{"compound": "hydroxyl-terminated wurtzite ZnO(0001) with bridging OH at a surface density of 5.6 nm⁻²", "system": "surface Zn atom (bonded to 4 O; 1.4 Å below the adsorbate-free surface's top heavy atom) beside the adsorbed product of the step OH* + NH3 → NH2* + H2O, coverage 0.92 × 10¹⁴ cm⁻²", "method": "r2SCAN ΔSCF on r2SCAN+rVV10 geometries", "remark": "the slab has an unscreened polarization field; the product may have lower forms", "final-state (screening) part of the Zn 2p3/2 shift (relative to the substrate's own line) [eV]": 0.19}